Within DFT (LDA), TiRh5 (space group Cmmm) (P = 5 GPa) is found to have a density of states within about 0.2 eV of the Fermi level of 1.016 states/eV per atom.
Within r2SCAN+D3(BJ), Ba2MgS2Br2 (space group I4/mmm) (biaxial ε_∥ = +1%, (100) plane) is found to have a theoretical band gap of 2.87 eV.